Formula, System, Functional, Remark, log_10 k(300 °C) for barrier crossing by the adsorbed reactant (k in s⁻¹), log_10 k(400 °C) for barrier crossing by the adsorbed reactant (k in s⁻¹)
"hydroxylated α-cristobalite SiO2(101) (single silanols, 4.9 OH/nm²)", "reaction O-La(C5H5)2* + H2O → O-La(C5H5)(OH)* + CpH (co-reactant's ligand exchange; following O-H* + LaCp3 → O-La(C5H5)2* + CpH; the grafted La is bonded to two O and two OH of the surface), 1.63 nm² cell", transition-state theory on HSE06-D3(BJ)//r2SCAN+rVV10, r2SCAN+rVV10 missed its lab check on barriers; a lower path may exist, 5.3, 6.6